Calculated properties

## α-quartz SiO2 (space group P3221), Al on Si's site next to interstitial H, charge -1, spin 1/2, about C1 symmetry, nucleus: O with 1 Si at 1.57 Å and 1 Al at 1.73 Å, 2.42 Å from the atom with the most spin
hybrid DFT (HSE06) results
remark: this charge is never the stable one
isotropic part of the ¹⁷O hyperfine tensor: -11.0 MHz
anisotropic ¹⁷O hyperfine coupling constant b (A∥ = a + 2b): -5.57 MHz
¹⁷O quadrupole coupling constant: -3.70 MHz
asymmetry parameter η: 0.23
Voronoi atomic spin population ρ: 0.029 electrons
spin-up minus spin-down s occupation in the atom's PAW sphere: 0.001 electrons

## monoclinic hafnium dioxide (space group P2₁/c), molybdenum interstitial, charge +3, spin 1/2, about C1 symmetry, nucleus: O with 1 Mo at 2.04 Å and 3 Hf at 2.17 to 2.18 Å, 2.04 Å from the atom with the most spin
PBEsol on HSE06 geometries results
isotropic part of the ¹⁷O hyperfine tensor: 0.12 MHz
anisotropic ¹⁷O hyperfine coupling constant b (A∥ = a + 2b): -8.05 MHz
¹⁷O quadrupole coupling constant: 3.00 MHz
Voronoi atomic spin population ρ: 0.060 electrons